Simulation summary

formula & case & method & remark & log₁₀(k$_{TST}$/s⁻¹) per bond (80 °C, [etchant] = 1 M) \\
\hline
OH⁻ attack on a GeH(SiH$_{3}$)F-SiH$_{3}$ cluster representing SiGe with Ge–Si bond rupture in aqueous medium & microsolvated by 3 extra waters, 1 mol/L etchant, associative route & ωB97M-V/C-PCM//B3LYP-D4 & this method missed its lab check; the change with temperature is unreliable; ωB97M-V's barriers for Ge and SiGe are far above those from measured etch rates & -2.8 \\